r2SCAN+rVV10 predicts that wurtzite Al0.67Sc0.33N doped with 33.3% Ga on the cation sites (unstressed, disorder represented by a single Sc16Al16Ga16N48 quasirandom cell) has an average Born effective charge of N perpendicular to the c axis of -2.79 e and a mean Born dynamical charge of N along [0001] or [001] (c axis) of -2.94 e.
transition-state theory on rev-vdW-DF2//r2SCAN+rVV10 predicts that the etch step (*O)3Si(OH) + HF(g) + HF(g) → (*O)2SiF(OH) + *OH + HF(g) (HF breaking the Si-O back bond, with a second HF as the proton's relay) on OH-covered amorphous SiO2 (4.1 nm⁻²) (site with one Si atom initially bonded to four O atoms (1.60, 1.63, 1.64, 1.64 Å), 1.45 nm² surface cell) (remark: r2SCAN+rVV10 missed its lab check on barriers; one patch of a glass that a learned potential made; one site of one small amorphous model; the surface is metastable, as it has a lower form) has a log10 k (k in s⁻¹) at 25 °C, starting from the adsorbed state of -3.2, a log10 k (k in s⁻¹) at 250 °C, starting from the adsorbed state of 3.3 and a log10 k (k in s⁻¹) at 600 °C, starting from the adsorbed state of 6.6.
HSE06 (relaxed in HSE06) gives oxygen vacancy point defect in non-crystalline InGaZnO4 (N = 168 atoms, sample 8, EF − E_CBM = 0, with respect to ½O2) (remark: a learned potential made the glass; not checked against measurements; corrected for the glass's own relaxation; a lower path may be missing) a formation plus migration energy for long-range diffusion, from the lowest-energy site, charge state +2 of 3.70 eV.
DFT (PBEsol) predicts that an isolated Ru adatom on strained W(110) (in-plane εxx = εyy = −1.5%) (remark: not checked against measurements) has a lowest hopping diffusion barrier of 0.890 eV.
r2SCAN on r2SCAN+rVV10 geometries gives a surface O atom (bonded to H and 3 Mg; level with the surface's top heavy atom; one of 12 alike) of hydroxylated MgO(111) substrate with 13.1 × 10¹⁴ bridging OH groups/cm² an atoms-in-molecules (AIM) charge on O in the ground state of -1.45 e and a QTAIM charge of O in the presence of the core hole, including the hole's charge of -0.86 e.
ωB97M-V//ωB97X-D3(BJ) gives the gas-phase ligand exchange MoH2Cp2 + Zn(C2H5)2 → MoH(C2H5)Cp2 + ZnH(C2H5) (remark: not checked against measurements) an enthalpy of reaction at 298 K of 46.0 kJ/mol, a reaction Gibbs energy ΔrG at 100 °C and 1 bar of 53.5 kJ/mol, a reaction Gibbs energy ΔrG at 200 °C and 1 bar of 54.7 kJ/mol, a reaction Gibbs energy ΔrG at 300 °C and 1 bar of 55.8 kJ/mol and a reaction Gibbs energy ΔrG at 400 °C and 1 bar of 56.7 kJ/mol.
ωB97X-D3(BJ) gives the gas-phase abstraction MoO2F2 + SiH3 → MoO2F + SiH3F an entropy of activation at 298 K and 1 bar (doublet pathway, from separated reactants) of -151.3 J/(mol K) and a zero-point energy of the doublet transition state relative to the separated reactants of 8.2 kJ/mol.
rev-vdW-DF2 gives adsorbed SiI3N(CH3)2 on Si-terminated tetragonal WSi2(112) (remark: this method missed its lab check) an adsorption energy ΔE_ads (exothermic negative) of -1.21 eV and a formation energy relative to CH4(g), NH3(g), SiH4(g), HI(g) and H2(g) of -1.87 eV.
hybrid DFT (HSE06) predicts that polar orthorhombic (Pca21) ZrO2 with In on 6.25% of the cation sites and compensating vacancies on 1.56% of the O sites (stress-free, one quasi-random Zr30In2O63 cell) (remark: not checked against measurements) has a tr(ε∞)/3 of 4.63.
DFT (r2SCAN) gives HfO2 in the polar orthorhombic Pca2_1 phase (ε_biax = +2%, (011) film, monodomain, axes: 1 long, 3 along P (P = 0 in fluorite)) (remark: not checked against measurements) a stiffness coefficient C44 of 93 GPa, a stiffness coefficient C55 of 68 GPa and a stiffness coefficient C66 of 119 GPa.
ωB97X-D3(BJ) predicts that gaseous RhCp(OH2)⁺ (doublet, cation of: aqua(cyclopentadienyl)rhodium) has a zero-point energy of 2.967 eV.
DFT (r2SCAN) predicts that an O atom (bonded to 1 In, 1 Ga and 1 Zn; 3.53 Å from the defect) at interstitial H (charge +1; as a hydroxyl; nearest metals Zn at 2.4 Å, In at 2.5 Å, In at 2.7 Å, Ga at 3.0 Å and In at 3.0 Å) in amorphous In-Ga-Zn-O (In:Ga:Zn = 3:1:2) (remark: such values missed their lab check; a learned potential made the glass) has a ¹⁷O NMR quadrupolar coupling parameter C_Q of 4.71 MHz and an asymmetry parameter η of the electric field gradient tensor of 0.41.
r2SCAN+rVV10 predicts that one Co atom on free-standing monolayer 1T-PtSe2 with one Pt vacancy (remark: this method missed its lab check; a much deeper state that heals the lattice may be missing; a lower state that displaces an atom of the sheet isn't counted) has a binding energy at the global-minimum site with respect to the free atom, positive if bound of 4.98 eV, an energy relative to bulk Co at its deepest site of -0.08 eV and an energy relative to an adatom on the pristine sheet at its deepest site of -2.67 eV.
PBE0-D3(BJ)//ωB97X-D3(BJ) gives the gas-phase dissociation RhCp(py) → Rh(py) + Cp (py: pyridine) (remark: not checked against measurements) a bond dissociation energy at 0 K of 3.73 eV.
PBE0-D3(BJ)//ωB97X-D3(BJ) predicts that gaseous CuF(NH2) (name: amidofluorocopper) (remark: not checked against measurements) has an ionisation energy (vertical) of 10.00 eV.
ωB97M-V//ωB97X-D3(BJ) gives the gas-phase dissociation BeH2⁺ (in loosely held pieces) → BeH + H⁺ (remark: not checked against measurements) a D(0 K) of 7.08 eV.